Within DFT-LDA, rock-salt TaC (Fm-3m) (+1.5% uniaxial deformation along [111]) is found to have a density of states within about 0.2 eV of the Fermi level of 0.308 states/eV per atom, a mean Fermi velocity of 9.542 10⁵ m/s, an energy relative to the unstrained cell of 3.277 meV/atom and a uniaxial stress, positive in tension of 6.707 GPa.
VWCN (P3m1) (+0.8% uniaxial strain along [11-20]) was studied in r2SCAN+SOC, where its calculated band gap equals 0.00 eV.